Computed values

Compound	System	Functional	Remark	Result
H/Ru(0001) (1 ML, fcc hollow)	surface Ru atom (bonded to 2 H and 9 Ru; 0.1 Å below the adsorbate-free surface's top heavy atom) beside intact adsorbed NH2, adsorbed at an areal density of 0.99/nm²	r2SCAN on r2SCAN+rVV10 geometries	at best metastable, as a reacted form is lower; a bond of the surface opens	ground-state Bader charge of Ru 0.15 e; Bader charge of Ru with the core hole (hole charge included) -0.17 e
Ru substituted at the Ti position in non-crystalline Ti42C17N41	site-averaged	r2SCAN meta-GGA	a learned potential made the glass	net atomic charge of Ru from Bader analysis 0.84 e; Bader volume of Ru 13.3 Å³; magnetic moment of Ru 0.0 μB; d_NN of Ru 1.96 angstrom
Ru atom inserted into amorphous ZrO2	net charge 0, mean of the cells	r2SCAN meta-GGA	a learned potential made the glass	Ru Bader charge, initial configuration of migration 0.34 e; total magnetic moment in the initial state of migration 0 μB; minimum Ru–neighbour separation at the beginning of the migration path 2.07 angstrom; glass strain energy at the initial minimum of the migration path 1.20 eV
Ru adatom on freestanding pristine h-BN monolayer, biaxially stretched by 6%	relaxed adsorption geometry	r2SCAN+rVV10	-	net atomic charge of Ru from Bader analysis 0.28 e; site-projected moment of Ru (Hirshfeld scheme) 1.85 μB; M_tot 2 μB; r_min(Ru–B) 2.27 angstrom; r_min(Ru–N) 2.34 angstrom
an extra Ru atom in borosilicate glass with four B to 15 Si	charge +1, mean over cells	r2SCAN meta-GGA	the glass is a bond-switching model	QTAIM charge of Ru at the transition state of migration 0.82 e; net spin moment at the migration saddle point 3 μB; distance from Ru to its nearest atom at the transition state of migration 2.29 angstrom; deformation energy of the glass at the diffusion transition state 0.40 eV
Ru atom inserted into amorphous Zr2Al2O7	net charge 0, mean of the cells	r2SCAN meta-GGA	a learned potential made the glass	Ru Bader charge, initial configuration of migration 0.26 e; total magnetic moment in the initial state of migration 0 μB; minimum Ru–neighbour separation at the beginning of the migration path 2.05 angstrom; glass strain energy at the initial minimum of the migration path 1.56 eV
bare RuAl(110)	surface Ru atom (bonded to 6 Al and 4 Ru, and to S of the adsorbate; 0.2 Å above the adsorbate-free surface's top heavy atom) beside intact adsorbed thiophene, coverage 1.00 per nm²	r2SCAN on r2SCAN+rVV10 geometries	at best metastable, as a reacted form is lower	ground-state Bader charge of Ru -1.45 e; Bader charge of Ru with the core hole (hole charge included) -1.34 e
added Ru atom in a-SiCN:H (H content 39 at.%)	charge state +1, averaged over the lowest-energy site in each cell	r2SCAN meta-GGA	the glass is a bond-switching model	net atomic charge of Ru from Bader analysis 0.07 e; M_tot 1 μB